First-principles data

Crystal	Symmetry	Functional	Result
ordered W₀.₅Mo₀.₅N	Pmm2, no. 25	PBEsol	bulk modulus 387 GPa
Heusler TiCu₂Al	-	LDA	density of states within about 0.2 eV of the Fermi level 0.405 states/eV per atom; mean Fermi velocity 5.155 10⁵ m/s